[r2SCAN with semicore states] amorphous InGaZnO4 of low density (5.53 g/cm³), O atom (bonded to 1 In and 3 Zn at 1.91 to 2.14 Å), defect-free, quenched sample 1 (remark: such values missed their lab check; a learned potential made the glass; the sign means little, as η is near 1): ¹⁷O quadrupole coupling C_Q (eQV_zz/h) = 2.44 MHz